| crystal | system | method | remark | highest occupied energy level in the top half of the slab with respect to vacuum [eV] | LUMO level of the upper half of the slab relative to vacuum [eV] |
|---|---|---|---|---|---|
| a rearranged form of bare β-Si3N4(0001), after replacing 0.7 N per nm² by 3 F each | 1.50 nm² cell | r2SCAN+rVV10 | a rebuilt layer, which a real surface needn't reach | -6.66 | -3.46 |
| rearranged bare monoclinic HfO2(001) after replacement of 5.7 O/nm² with 2 Cl each | 1.05 nm² supercell | r2SCAN+rVV10 | a rebuilt layer, which a real surface needn't reach | -8.38 | -3.76 |
| initially bare AlN(10-10), after replacing 3.2 N per nm² by 3 Br each | 0.93 nm² cell | HSE06//r2SCAN+rVV10 | a rebuilt layer, which a real surface needn't reach | -7.08 | -2.68 |
| Si(100)(2×1)-H (one H atop each dimer atom) with 6.8 I per nm² substituted for H | 1.18 nm² supercell | r2SCAN+rVV10 | this method missed its lab check on level shifts | -5.51 | -4.34 |
| initially bare amorphous InGaZnO4, after adsorbing 3.4 H per nm² | 1.16 nm² cell | r2SCAN+rVV10 | a rebuilt layer, which a real surface needn't reach; one patch of a glass that a learned potential made | -5.70 | -4.46 |
| restructured amorphous Al2O3 bearing OH groups, of which 3.6 per nm² have been replaced with bromine | 1.11 nm² supercell | HSE06//r2SCAN+rVV10 | a rebuilt layer, which a real surface needn't reach; one patch of a glass that a learned potential made | -7.77 | -2.99 |